Relaxed structures from a DFT study of these cases:
- the B-O pair (interstitial B and interstitial O) in Mo (Im-3m); 108-site supercell
- interstitial B in Mo (Im-3m); 108-site supercell
- interstitial O in Mo (Im-3m); 108-site supercell

They can include metastable forms, forms that only their symmetry keeps from distorting, and reference structures, such as a clean host or a free molecule. Many lattices were held, and may come from another functional. Learned potentials proposed many of the starting structures, and made any amorphous part.

A supercell with interstitial B and interstitial O (1 B, 108 Mo and 1 O atoms), relaxed in r2SCAN:
110
Lattice="0 -9.4647 -9.4647 9.4647 -9.4647 0 -9.4647 -9.4647 0" pbc="T T T"
Mo -0.001 -22.079 -9.462
Mo 3.156 -22.085 -9.462
Mo -0.001 -12.625 -9.462
Mo 3.156 -12.618 -9.462
Mo -3.158 -18.935 -9.439
Mo 0.001 -18.936 -9.42
Mo 3.157 -18.936 -9.439
Mo -3.158 -15.769 -9.439
Mo 0.001 -15.768 -9.42
Mo 3.157 -15.767 -9.439
Mo 7.877 -17.352 -8.307
Mo -7.847 -17.352 -8.222
Mo -1.584 -23.661 -7.911
Mo 1.582 -23.654 -7.903
Mo -4.745 -20.502 -7.872
Mo -1.585 -20.518 -7.875
Mo 1.578 -20.513 -7.874
Mo 4.732 -20.519 -7.887
Mo -4.742 -17.352 -7.885
Mo -1.582 -17.352 -7.855
Mo 1.586 -17.352 -7.852
Mo 4.742 -17.352 -7.905
Mo -4.745 -14.202 -7.872
Mo -1.585 -14.186 -7.875
Mo 1.578 -14.19 -7.874
Mo 4.732 -14.185 -7.887
Mo -1.584 -11.043 -7.911
Mo 1.582 -11.05 -7.903
Mo -0.005 -22.098 -6.31
Mo 3.147 -22.081 -6.31
Mo -3.161 -18.928 -6.31
Mo 0.004 -18.935 -6.31
Mo 3.173 -18.931 -6.31
B 7.872 -17.352 -6.31
Mo -3.161 -15.776 -6.31
Mo 0.004 -15.768 -6.31
Mo 3.173 -15.773 -6.31
Mo 6.328 -15.787 -6.31
Mo -6.297 -15.747 -6.31
Mo 9.39 -15.723 -6.31
Mo -3.156 -12.609 -6.31
Mo -0.005 -12.606 -6.31
Mo 3.147 -12.623 -6.31
Mo 6.309 -12.63 -6.31
Mo -3.136 -9.452 -6.31
Mo -0.074 -9.516 -6.31
Mo 3.168 -9.492 -6.31
O 1.218 -7.887 -6.31
Mo -1.582 -17.352 -4.764
Mo 1.586 -17.352 -4.768
Mo -1.585 -20.518 -4.745
Mo 1.578 -20.513 -4.745
Mo -4.742 -17.352 -4.735
Mo 4.742 -17.352 -4.714
Mo -7.882 -14.19 -4.716
Mo -4.745 -14.202 -4.747
Mo -1.585 -14.186 -4.745
Mo 1.578 -14.19 -4.745
Mo 4.732 -14.185 -4.733
Mo 7.881 -14.196 -4.708
Mo -4.733 -11.054 -4.733
Mo -1.584 -11.043 -4.708
Mo 1.582 -11.05 -4.716
Mo 4.719 -11.037 -4.747
Mo 1.617 -7.887 -4.398
Mo -1.588 -7.887 -4.312
Mo -0.001 -22.079 -3.158
Mo -3.158 -18.935 -3.18
Mo 0.001 -18.936 -3.199
Mo 3.157 -18.936 -3.18
Mo -3.158 -15.769 -3.18
Mo 0.001 -15.768 -3.199
Mo 3.157 -15.767 -3.18
Mo -6.309 -12.621 -3.158
Mo -3.16 -12.626 -3.152
Mo -0.001 -12.625 -3.158
Mo 3.156 -12.618 -3.158
Mo 6.305 -12.613 -3.152
Mo 6.275 -15.735 -3.096
Mo -3.189 -9.504 -3.096
Mo 0.029 -9.511 -3.068
Mo 3.176 -9.479 -3.107
Mo 0.029 -6.264 -3.068
Mo 3.176 -6.295 -3.107
Mo -1.577 -17.352 -1.697
Mo 1.586 -17.352 -1.702
Mo -4.73 -14.181 -1.583
Mo -1.579 -14.184 -1.606
Mo 1.586 -14.185 -1.607
Mo 4.735 -14.181 -1.572
Mo -7.878 -11.054 -1.607
Mo -4.73 -11.059 -1.572
Mo 4.735 -11.059 -1.583
Mo 7.885 -11.055 -1.606
Mo -4.731 -7.887 -1.573
Mo 4.734 -7.887 -1.582
Mo -1.579 -11.055 -1.549
Mo 1.586 -11.054 -1.548
Mo -1.577 -7.887 -1.457
Mo 1.586 -7.887 -1.452
Mo -1.579 -4.72 -1.549
Mo 1.586 -4.72 -1.548
Mo 0.029 -18.975 -0.087
Mo -3.189 -15.735 -0.059
Mo 0.029 -15.729 -0.087
Mo 6.275 -9.504 -0.059
Mo 3.176 -15.76 -0.048
Mo -3.16 -12.613 -0.003
Mo -6.289 -9.479 -0.048
Mo -3.16 -3.162 -0.003

A supercell with interstitial B and interstitial O (1 B, 108 Mo and 1 O atoms), relaxed in r2SCAN:
110
Lattice="0 -9.4647 -9.4647 9.4647 -9.4647 0 -9.4647 -9.4647 0" pbc="T T T"
Mo -0.006 -22.09 -9.452
Mo 3.147 -22.077 -9.458
Mo -6.314 -18.937 -9.459
Mo 3.16 -18.923 -9.452
Mo -6.31 -15.77 -9.453
Mo -3.16 -12.619 -9.453
Mo 0.008 -12.616 -9.459
Mo 3.152 -12.616 -9.461
Mo -3.159 -18.938 -9.433
Mo 0.011 -18.941 -9.436
Mo -3.159 -15.77 -9.408
Mo 0.009 -15.77 -9.433
Mo 7.931 -17.396 -8.337
Mo -1.58 -23.658 -7.903
Mo 1.572 -23.662 -7.89
Mo -4.738 -20.509 -7.882
Mo -1.58 -20.519 -7.879
Mo 1.581 -20.511 -7.885
Mo 4.733 -20.502 -7.89
Mo -4.746 -17.353 -7.877
Mo -1.576 -17.354 -7.86
Mo -7.89 -17.349 -7.908
Mo 1.59 -17.349 -7.879
Mo 4.728 -17.35 -7.903
O 6.136 -15.601 -7.88
Mo -4.74 -14.189 -7.881
Mo -1.577 -14.183 -7.877
Mo 1.58 -14.192 -7.882
Mo 4.693 -14.157 -7.883
Mo -1.581 -11.04 -7.908
Mo 1.579 -11.043 -7.891
Mo -0.011 -22.105 -6.32
Mo 3.146 -22.075 -6.309
Mo -3.164 -18.94 -6.317
Mo 0.012 -18.941 -6.316
Mo 3.176 -18.919 -6.32
B 7.887 -17.352 -6.329
Mo -6.333 -15.773 -6.317
Mo -3.163 -15.766 -6.335
Mo 0.01 -15.765 -6.317
Mo 3.15 -15.775 -6.28
Mo -3.156 -12.596 -6.317
Mo -0.001 -12.596 -6.311
Mo 3.147 -12.612 -6.306
Mo 6.311 -12.615 -6.28
Mo 3.131 -9.464 -6.311
Mo -3.135 -9.439 -6.303
Mo -0.021 -9.444 -6.305
Mo -0.026 -6.33 -6.303
Mo 6.354 -15.819 -5.944
Mo -4.747 -17.356 -4.762
Mo -1.573 -17.357 -4.785
Mo -4.74 -14.19 -4.76
Mo -1.573 -14.183 -4.762
Mo -1.574 -20.515 -4.745
Mo 1.579 -20.509 -4.739
Mo 1.586 -17.355 -4.745
Mo 4.723 -17.371 -4.666
Mo -7.885 -14.191 -4.73
Mo 1.579 -14.188 -4.739
Mo 4.723 -14.188 -4.695
Mo 7.906 -14.187 -4.666
Mo -4.739 -11.044 -4.73
Mo -1.577 -11.031 -4.709
Mo 1.574 -11.039 -4.723
Mo 4.723 -11.044 -4.739
Mo 1.566 -7.888 -4.709
Mo -1.569 -7.896 -4.313
Mo -3.156 -15.773 -3.288
Mo -3.16 -18.94 -3.201
Mo 0.016 -18.945 -3.189
Mo -6.31 -15.768 -3.178
Mo 0.01 -15.77 -3.201
Mo -9.455 -12.612 -3.153
Mo -6.317 -12.612 -3.159
Mo -3.161 -12.619 -3.178
Mo 0.007 -12.614 -3.162
Mo 3.151 -12.616 -3.15
Mo -6.318 -9.474 -3.153
Mo 3.15 -9.472 -3.162
Mo 3.147 -15.77 -3.135
Mo 6.305 -12.612 -3.135
Mo -3.189 -9.5 -3.081
Mo 0.042 -9.506 -3.087
Mo 0.035 -6.276 -3.081
Mo -3.187 -6.278 -2.986
Mo -1.562 -17.367 -1.744
Mo 1.587 -17.356 -1.606
Mo -4.748 -14.182 -1.619
Mo -1.561 -14.184 -1.638
Mo 1.584 -14.188 -1.589
Mo -7.874 -11.055 -1.602
Mo -4.739 -11.051 -1.565
Mo 7.891 -11.052 -1.606
Mo -1.574 -11.05 -1.551
Mo 1.584 -11.049 -1.57
Mo 4.723 -11.049 -1.589
Mo 1.585 -7.891 -1.551
Mo 4.719 -7.904 -1.638
Mo 1.586 -4.725 -1.565
Mo 4.72 -14.185 -1.546
Mo -4.742 -7.893 -1.535
Mo -1.571 -4.722 -1.535
Mo -1.574 -7.89 -1.449
Mo -3.144 -15.785 -0.359
Mo 0.04 -15.742 -0.077
Mo -9.437 -9.493 -0.055
Mo 6.277 -9.505 -0.077
Mo -3.159 -12.609 -0.021
Mo 3.144 -6.306 -0.021

A supercell with interstitial B and interstitial O (1 B, 108 Mo and 1 O atoms), relaxed in r2SCAN:
110
Lattice="0 -9.4647 -9.4647 9.4647 -9.4647 0 -9.4647 -9.4647 0" pbc="T T T"
Mo 3.178 -25.204 -9.461
Mo -3.164 -22.064 -9.462
Mo 3.158 -22.062 -9.461
Mo -0.001 -21.974 -9.46
Mo -6.287 -18.964 -9.461
Mo 3.154 -18.924 -9.457
Mo 3.154 -15.78 -9.457
Mo -0.001 -12.729 -9.46
Mo -3.164 -12.64 -9.462
Mo 3.158 -12.642 -9.461
O 0.345 -26.817 -9.359
Mo -3.162 -18.926 -9.439
Mo 0.004 -18.906 -9.436
Mo -3.162 -15.778 -9.439
Mo 0.004 -15.798 -9.436
Mo 7.954 -17.352 -8.358
Mo -1.592 -23.622 -7.9
Mo 1.591 -23.628 -7.88
Mo -4.733 -20.511 -7.879
Mo -1.58 -20.495 -7.874
Mo 1.585 -20.491 -7.875
Mo 4.73 -20.51 -7.891
Mo -4.73 -17.352 -7.873
Mo -1.575 -17.352 -7.857
Mo 1.593 -17.352 -7.872
Mo 4.753 -17.352 -7.913
Mo -4.733 -14.193 -7.879
Mo -1.58 -14.209 -7.874
Mo 1.585 -14.213 -7.875
Mo 4.73 -14.194 -7.891
Mo -1.592 -11.082 -7.9
Mo 1.591 -11.076 -7.88
Mo -7.804 -17.352 -7.817
B 7.879 -17.352 -6.386
Mo -0.001 -22.086 -6.306
Mo -3.162 -18.933 -6.302
Mo 0.009 -18.929 -6.303
Mo 3.177 -18.923 -6.303
Mo 6.331 -18.912 -6.316
Mo -6.313 -15.772 -6.297
Mo -3.162 -15.771 -6.302
Mo 0.009 -15.775 -6.303
Mo 3.177 -15.78 -6.303
Mo 6.331 -15.792 -6.316
Mo -6.307 -12.614 -6.304
Mo -3.159 -12.61 -6.306
Mo -0.001 -12.618 -6.306
Mo 3.158 -12.625 -6.304
Mo 6.306 -12.629 -6.306
Mo -0.018 -9.462 -6.291
Mo 3.152 -9.467 -6.297
Mo -0.018 -6.313 -6.291
Mo -1.569 -17.352 -4.762
Mo -1.58 -20.517 -4.742
Mo 1.582 -20.508 -4.738
Mo -4.736 -17.352 -4.737
Mo 1.585 -17.352 -4.735
Mo 4.738 -17.352 -4.712
Mo -7.883 -14.194 -4.727
Mo -4.733 -14.187 -4.738
Mo -1.58 -14.186 -4.742
Mo 1.582 -14.196 -4.738
Mo 4.732 -14.192 -4.73
Mo 7.884 -14.206 -4.714
Mo 4.732 -11.052 -4.738
Mo -4.732 -11.047 -4.73
Mo -1.581 -11.034 -4.714
Mo 1.582 -11.045 -4.727
Mo 1.574 -7.887 -4.7
Mo -1.581 -7.887 -4.372
Mo -3.159 -18.931 -3.176
Mo -0.004 -18.945 -3.174
Mo 3.148 -18.925 -3.155
Mo -6.305 -15.773 -3.157
Mo -3.159 -15.773 -3.176
Mo -0.004 -15.759 -3.174
Mo 3.148 -15.779 -3.155
Mo -6.31 -12.624 -3.161
Mo -3.173 -12.613 -3.169
Mo -0.002 -12.602 -3.164
Mo 3.155 -12.616 -3.161
Mo 6.292 -12.626 -3.169
Mo 3.16 -9.466 -3.157
Mo -0.002 -3.173 -3.164
Mo 6.272 -15.751 -3.104
Mo -3.193 -9.488 -3.104
Mo 0.029 -9.486 -3.101
Mo 0.029 -6.288 -3.101
Mo -1.642 -17.352 -1.719
Mo 1.604 -17.352 -1.621
Mo -4.743 -14.188 -1.592
Mo 4.723 -14.192 -1.571
Mo -1.599 -14.134 -1.618
Mo 1.594 -14.145 -1.607
Mo -7.871 -11.094 -1.607
Mo 4.721 -11.051 -1.592
Mo 7.866 -11.105 -1.618
Mo -4.741 -11.047 -1.571
Mo -1.585 -11.025 -1.561
Mo 1.585 -11.026 -1.57
Mo 1.585 -7.887 -1.552
Mo 4.716 -7.887 -1.591
Mo -1.585 -4.749 -1.561
Mo 1.585 -4.748 -1.57
Mo -4.74 -7.887 -1.549
Mo -1.582 -7.887 -1.48
Mo -3.19 -15.733 -0.054
Mo -0.012 -15.425 -0.07
Mo 6.274 -9.506 -0.054
Mo -0.012 -0.349 -0.07

A supercell with interstitial B and interstitial O (1 B, 108 Mo and 1 O atoms), relaxed in r2SCAN:
110
Lattice="0 -9.4647 -9.4647 9.4647 -9.4647 0 -9.4647 -9.4647 0" pbc="T T T"
Mo -3.15 -22.088 -9.455
Mo 0.005 -12.627 -9.463
Mo -3.167 -18.927 -9.449
Mo 0.005 -18.916 -9.443
Mo -3.161 -15.766 -9.446
Mo 0.009 -15.762 -9.439
Mo 7.886 -17.375 -8.299
Mo -1.618 -23.667 -7.947
Mo 1.621 -23.669 -7.944
Mo -4.738 -20.51 -7.882
Mo -1.6 -20.464 -7.89
Mo 1.584 -20.484 -7.893
Mo 4.723 -20.518 -7.899
Mo -7.883 -17.379 -7.917
Mo -4.739 -17.353 -7.881
Mo 4.736 -17.356 -7.913
Mo -1.581 -17.329 -7.864
Mo 1.59 -17.336 -7.88
Mo -4.734 -14.197 -7.884
Mo -1.577 -14.186 -7.879
Mo 1.583 -14.194 -7.881
Mo 4.728 -14.196 -7.882
Mo -1.585 -11.056 -7.915
Mo 1.582 -11.063 -7.893
O 0.399 -23.677 -6.31
Mo -0.053 -21.793 -6.31
Mo -3.169 -18.916 -6.31
Mo 3.165 -18.909 -6.31
Mo 0.002 -18.835 -6.31
Mo -6.294 -15.811 -6.31
Mo -3.161 -15.763 -6.31
Mo 3.176 -15.773 -6.31
Mo 6.33 -15.805 -6.31
Mo 0.01 -15.743 -6.31
Mo -6.281 -12.592 -6.31
Mo -3.157 -12.614 -6.31
Mo -0.002 -12.626 -6.31
Mo 3.158 -12.624 -6.31
Mo 6.315 -12.63 -6.31
Mo -3.182 -9.491 -6.31
Mo -0.027 -9.548 -6.31
Mo 3.142 -9.48 -6.31
B -1.655 -8.015 -6.31
Mo -0.06 -6.628 -6.31
Mo -1.581 -17.329 -4.755
Mo -1.6 -20.464 -4.73
Mo 1.584 -20.484 -4.727
Mo -4.739 -17.353 -4.739
Mo 4.736 -17.356 -4.706
Mo 1.59 -17.336 -4.739
Mo -7.844 -14.204 -4.675
Mo -4.734 -14.197 -4.735
Mo -1.577 -14.186 -4.741
Mo 1.583 -14.194 -4.738
Mo 4.728 -14.196 -4.737
Mo 7.847 -14.202 -4.673
Mo -4.742 -11.053 -4.721
Mo -1.585 -11.056 -4.705
Mo 1.582 -11.063 -4.727
Mo 4.727 -11.045 -4.738
Mo 1.581 -7.914 -4.703
Mo -1.579 -7.911 -4.32
Mo -3.167 -18.927 -3.171
Mo 0.005 -18.916 -3.176
Mo -3.161 -15.766 -3.173
Mo 0.009 -15.762 -3.181
Mo 3.161 -15.771 -3.155
Mo 0.005 -12.627 -3.156
Mo 3.163 -12.622 -3.154
Mo 6.315 -12.623 -3.164
Mo -6.308 -9.464 -3.152
Mo 3.162 -9.47 -3.152
Mo -0.001 -22.067 -3.149
Mo -6.299 -15.775 -3.149
Mo 6.287 -15.734 -3.105
Mo -6.304 -12.619 -3.147
Mo -3.16 -12.624 -3.15
Mo -3.194 -9.502 -3.092
Mo 0.036 -9.511 -3.093
Mo 0.033 -6.288 -3.086
Mo -1.578 -17.346 -1.685
Mo 1.587 -17.351 -1.601
Mo -4.735 -14.191 -1.584
Mo -1.571 -14.189 -1.605
Mo 1.588 -14.19 -1.591
Mo 4.73 -14.191 -1.571
Mo -7.879 -11.05 -1.587
Mo 1.586 -11.05 -1.567
Mo -4.739 -11.047 -1.562
Mo -1.58 -11.049 -1.552
Mo 4.725 -11.047 -1.593
Mo 7.885 -11.049 -1.602
Mo -4.736 -7.894 -1.554
Mo 1.587 -7.887 -1.553
Mo 4.728 -7.894 -1.601
Mo 1.588 -4.725 -1.564
Mo -1.578 -7.881 -1.47
Mo -1.571 -4.724 -1.55
Mo 0.033 -15.753 -0.068
Mo -3.178 -15.734 -0.05
Mo -9.429 -9.511 -0.062
Mo 6.271 -9.502 -0.063
Mo -6.302 -12.622 -0.001
Mo -0.001 -12.602 -0.006
Mo 3.161 -12.619 -0.008
Mo 6.305 -12.624 -0.005
Mo -6.303 -9.47 -0.003
Mo 3.156 -9.464 -0.003
Mo -6.299 -6.311 -0.006
Mo 3.161 -6.306 0
